a (0001)-cut slab of B4 (wurtzite, P63mc) ZnO with 7 cationic layers and vacuum on both sides (2×2 cell, with 2 × (OH⁻ added on the positive face and H⁺ added on the negative face), doped with 1 In for Zn and 1 N for O per 36 Å² cell, dopants in the middle layers) was studied in r²SCAN+rVV10 (remark: not checked against measurements), where its mean bond-vector displacement upon doping in cation plane 7, counted from the positive polarization face equals 0.01 Å.
a free-standing (0001) film of 7 cation layers cut from wurtzite (P63mc) AlN (2×2 cell, with 3 × (OH⁻ added on the positive face and H⁺ added on the negative face), doped with 1 La for Al per 33 Å² cell, dopants in the outermost cation layer at the polarization's negative face) was studied in r²SCAN+rVV10 (remark: not checked against measurements; includes a lasting rearrangement of the host), where its mean bond-vector displacement upon doping in cation plane 7, counted from the positive polarization face equals 0.52 Å.